First-principles data

Calculations on Ag2HgGeS4 (I-4) with PBEsol yield a cell volume per atom of 22 Å^3/atom.
Calculations on Sr2Pd2Ag (Immm) with HSE03 yield a theoretical band gap E_g of 0.0 eV.
With MACE-MPA-0+D3(BJ) (machine-learned potential), we obtain for Ca2SiGe3O10 (P-1) an incompressibility of 134 GPa.
Calculations on trigonal HgZn₅S₅Se (No. 156) with PBEsol yield a formation enthalpy of -0.7 eV/atom.
With PBEsol, we obtain for CeSH (P63/mmc) (on the lattice of CeSeH) a lowest optical-branch frequency at the BZ center (negative for an imaginary mode) of 82.32 cm^-1.
With PBEsol, we obtain for rhombohedral Al₄AsBi₃ (No. 160) a density of states within about 0.2 eV of the Fermi energy of 0.038 states/eV per atom, a VRH shear modulus G of 24.71 GPa, a modulus of elasticity (Hill average) of 63.27 GPa, a stiffness matrix element C11 of 84.43 GPa, a stiffness matrix element C12 of 31.84 GPa and a stiffness matrix element C13 of 26.40 GPa.
With sX-LDA, we obtain for SnTeSe4 (C2/m) a theoretical minimum direct band gap of 0.778 eV and a hole eff. mass (directional harmonic avg.) of 0.405 m_0.
Calculations on rhombohedral BaPtZnIn (No. 160) (+1.5% uniaxial strain along [0001]) with LDA yield a cell volume per atom of 25 Å^3/atom.
With HSE12s, we obtain for monoclinic Ag₂HgGeS₃Se (No. 8) a theoretical band gap E_g of 1.2 eV.
Calculations on tetragonal AuNi₂Sn (No. 123) with r2SCAN yield a density of states within about 0.2 eV of the Fermi energy of 0.567 states/eV per atom, an average Fermi velocity of 3.950 10⁵ m/s, a ħω_p (directional average) of 4.503 eV, an ω_p (basal plane) of 4.795 eV, a ħω_p,c of 3.854 eV and a directionally averaged resistivity–mean free path product of 11.90 10⁻¹⁶ Ω m².
With rev-vdW-DF2, we obtain for trigonal W₃SSe₅ (No. 156) (on the lattice of Zr3SSe5) a theoretical band gap E_g of 0.0 eV.
With r2SCAN+D4, we obtain for orthorhombic potassium aurate(III) (No. 63) (-1.5% biaxial strain in the (001) plane) a theoretical minimum direct band gap of 2.252 eV.
Calculations on orthorhombic ordered InP₀.₂As₀.₄Sb₀.₄ (No. 44) with PBEsol yield a theoretical band gap E_g of 0.0 eV.
Calculations on tetragonal Ga₄Pb (No. 87) with PET-OMat-S (machine-learned potential) yield a VRH shear modulus G of 5.08 GPa, a modulus of elasticity (Hill average) of 14.67 GPa, a stiffness matrix element C11 of 64.14 GPa, a stiffness matrix element C12 of 42.03 GPa, a stiffness matrix element C13 of 28.60 GPa and a stiffness matrix element C33 of 76.55 GPa.
With SCAN, we obtain for hexagonal BaZnOTe (No. 186) a cell volume per atom of 26 Å^3/atom.
With HISS, we obtain for Pb5SnS5Te (P3m1) (remark: without LO-TO splitting) a highest phonon wavenumber at q = 0 (without LO–TO splitting) of 256 cm^-1.